First-principles data

MnFe2Co [P-6m2], (11-20) surface, 6.1 Å film; DFT (PBEsol) (remark: doubtful); density of states within about 0.2 eV of the Fermi level: 1.176 states/eV per atom; spin polarisation near the Fermi level: -5.65 %; largest spin moment on one atom: 2.672 μB